Calculated properties

| crystal | symmetry | functional | surface energy [J/m2] |
|---|---|---|---|
| Ho2HgPb3(010) | Cmmm | r²SCAN | 0.67 |